Calculated properties

With r2SCAN with HSE06's shift, we obtain for glassy 80Al2O3–20La2O3 (mol%) (remark: a learned potential made the glass) a refractive index at 633 nm of 1.758.
With r2SCAN with HSE06's shift, we obtain for glassy 48.9SnO2–42.4ZnO–8.7In2O3 (mol%) (remark: a learned potential made the glass) a refractive index at 633 nm of 2.081.
Calculations on glassy 42.5In2O3–42.5HfO2–15Al2O3 (mol%) with r2SCAN with HSE06's shift (remark: a learned potential made the glass) yield a refractive index at 633 nm of 2.020.
With r2SCAN with HSE06's shift, we obtain for glassy Si0.52La0.35Al0.13O0.936N0.55 (remark: a learned potential made the glass) a refractive index at 633 nm of 1.945.
Calculations on amorphous In56Zn34Ge10 oxide with r2SCAN with HSE06's shift (remark: a learned potential made the glass) yield a refractive index at 633 nm of 2.103.
With r2SCAN with HSE06's shift, we obtain for amorphous Zn57Al18Si18Sn7 oxide (remark: a learned potential made the glass) a refractive index at 633 nm of 1.828.
Calculations on glassy Si91C9 (ρ = 2.246 g/cm³) with r2SCAN with HSE06's shift (remark: a learned potential made the glass; this method failed a lab check: refractive index) yield a refractive index at 633 nm of 4.209.
Calculations on glassy 28.2In2O3–37.2SnO2–34.6HfO2 (mol%) with r2SCAN with HSE06's shift (remark: a learned potential made the glass) yield a refractive index at 633 nm of 2.085.
Calculations on glassy 38.2Ga2O3–24.4In2O3–22.8HfO2–14.6SnO2 (mol%) with r2SCAN with HSE06's shift (remark: a learned potential made the glass) yield a refractive index at 633 nm of 2.003.
With r2SCAN with HSE06's shift, we obtain for glassy 29Ga2O3–45.2SnO2–25.8ZnO (mol%) (remark: a learned potential made the glass) a refractive index at 633 nm of 2.021.
With r2SCAN with HSE06's shift, we obtain for glassy 57ZnO–43SnO2 (mol%) (remark: a learned potential made the glass) a refractive index at 633 nm of 2.074.
Calculations on glassy C45B34N21 (ρ = 3.289 g/cm³) with r2SCAN with HSE06's shift (remark: a learned potential made the glass; this method failed a lab check: refractive index) yield a refractive index at 633 nm of 2.779.
With r2SCAN with HSE06's shift, we obtain for amorphous Si50La34B16 oxide (remark: a learned potential made the glass) a refractive index at 633 nm of 1.716.
With r2SCAN with HSE06's shift, we obtain for amorphous In91Si9 oxide (remark: a learned potential made the glass) a refractive index at 633 nm of 2.093.
With r2SCAN with HSE06's shift, we obtain for glassy 44SnO2–19In2O3–36.9ZnO (mol%) (remark: a learned potential made the glass) a refractive index at 633 nm of 2.106.
Calculations on glassy N40Si32H28 (ρ = 2.031 g/cm³) with r2SCAN with HSE06's shift (remark: a learned potential made the glass; this method failed a lab check: refractive index) yield a refractive index at 633 nm of 1.815.
Calculations on glassy 77Ga2O3–23SnO2 (mol%) with r2SCAN with HSE06's shift (remark: a learned potential made the glass) yield a refractive index at 633 nm of 1.923.
With r2SCAN with HSE06's shift, we obtain for glassy 60.9SnO2–30.4ZrO2–8.7In2O3 (mol%) (remark: a learned potential made the glass) a refractive index at 633 nm of 2.071.
With r2SCAN with HSE06's shift, we obtain for glassy 47.1In2O3–44.1SiO2–8.8MgO (mol%) (remark: a learned potential made the glass) a refractive index at 633 nm of 1.869.
With r2SCAN with HSE06's shift, we obtain for glassy 41.6In2O3–35.4Al2O3–23ZnO (mol%) (remark: a learned potential made the glass) a refractive index at 633 nm of 1.917.
With r2SCAN with HSE06's shift, we obtain for amorphous Si45H40N15 at 2.065 g/cm³ (remark: a learned potential made the glass; this method failed a lab check: refractive index) a refractive index at 633 nm of 2.737.
Calculations on amorphous Zn45In34Sn21 oxide with r2SCAN with HSE06's shift (remark: a learned potential made the glass) yield a refractive index at 633 nm of 2.105.
With r2SCAN with HSE06's shift, we obtain for glassy 65.8SnO2–19.5In2O3–14.8Al2O3 (mol%) (remark: a learned potential made the glass) a refractive index at 633 nm of 2.011.
Calculations on amorphous Zn42Ga30Sn28 oxide with r2SCAN with HSE06's shift (remark: a learned potential made the glass) yield a refractive index at 633 nm of 2.015.
Calculations on amorphous Al70La30 oxide with r2SCAN with HSE06's shift (remark: a learned potential made the glass) yield a refractive index at 633 nm of 1.807.
Calculations on glassy 61.1In2O3–24.1Ga2O3–14.8SnO2 (mol%) with r2SCAN with HSE06's shift (remark: a learned potential made the glass) yield a refractive index at 633 nm of 2.078.
With r2SCAN with HSE06's shift, we obtain for glassy 57.3In2O3–24.5Ga2O3–18.2ZnO (mol%) (remark: a learned potential made the glass) a refractive index at 633 nm of 2.084.
With r2SCAN with HSE06's shift, we obtain for glassy 50In2O3–13.9Ga2O3–23ZnO–13.1GeO2 (mol%) (remark: a learned potential made the glass) a refractive index at 633 nm of 2.057.
Calculations on glassy 77.2SnO2–16.9GeO2–5.8Ga2O3 (mol%) with r2SCAN with HSE06's shift (remark: a learned potential made the glass) yield a refractive index at 633 nm of 2.035.
With r2SCAN with HSE06's shift, we obtain for glassy 43.4In2O3–26.5HfO2–26.5ZnO–3.7Ga2O3 (mol%) (remark: a learned potential made the glass) a refractive index at 633 nm of 2.096.
Calculations on amorphous Zn65In20Sn15 oxide with r2SCAN with HSE06's shift (remark: a learned potential made the glass) yield a refractive index at 633 nm of 2.102.
Calculations on glassy 38.3In2O3–34SnO2–24.1HfO2–3.5Al2O3 (mol%) with r2SCAN with HSE06's shift (remark: a learned potential made the glass) yield a refractive index at 633 nm of 2.063.